Calculated properties

Within DFT (r2SCAN), orthorhombic Tm₂Ni₂In intermetallic in Cmmm, orthorhombic is found to have a reflectivity for light of wavelength 450 nm of 49 %, a reflectivity for light of wavelength 550 nm of 52 %, a reflectivity for light of wavelength 633 nm of 59 % and a reflectivity for light of wavelength 650 nm of 59 %.
Ca2Pd5InAl2 in P4/mbm was studied in DFT (r2SCAN), where its reflectivity for light of wavelength 450 nm equals 53 %, its reflectivity for light of wavelength 550 nm equals 62 %, its reflectivity for light of wavelength 633 nm equals 67 % and its reflectivity for light of wavelength 650 nm equals 68 %.
CsCl-type MnRh was studied in DFT (r2SCAN), where its reflectivity for light of wavelength 450 nm equals 55 %, its reflectivity for light of wavelength 550 nm equals 58 %, its reflectivity for light of wavelength 633 nm equals 60 % and its reflectivity for light of wavelength 650 nm equals 60 %.
Within r2SCAN+rVV10, tetragonal YBi₂ intermetallic in I4/mcm, tetragonal is found to have a reflectivity for light of wavelength 450 nm of 51 %, a reflectivity for light of wavelength 550 nm of 50 %, a reflectivity for light of wavelength 633 nm of 52 % and a reflectivity for light of wavelength 650 nm of 53 %.
trigonal Ti₃NbIn₂N₂ (titanium niobium indium nitride) in P3m1, trigonal was studied in DFT (r2SCAN), where its reflectivity for light of wavelength 450 nm equals 51 %, its reflectivity for light of wavelength 550 nm equals 54 %, its reflectivity for light of wavelength 633 nm equals 54 % and its reflectivity for light of wavelength 650 nm equals 53 %.
Within DFT (r2SCAN), MnCo4In in F-43m is found to have a reflectivity for light of wavelength 450 nm of 56 %, a reflectivity for light of wavelength 550 nm of 59 %, a reflectivity for light of wavelength 633 nm of 61 % and a reflectivity for light of wavelength 650 nm of 63 %.
monoclinic ZrCu₃Ge₂ (zirconium copper germanide) in C2/m, monoclinic was studied in DFT (r2SCAN), where its reflectivity for light of wavelength 450 nm equals 49 %, its reflectivity for light of wavelength 550 nm equals 52 %, its reflectivity for light of wavelength 633 nm equals 52 % and its reflectivity for light of wavelength 650 nm equals 51 %.
Within DFT (r2SCAN), Mg8Ag in I4/mmm is found to have a reflectivity for light of wavelength 450 nm of 90 %, a reflectivity for light of wavelength 550 nm of 90 %, a reflectivity for light of wavelength 633 nm of 89 % and a reflectivity for light of wavelength 650 nm of 89 %.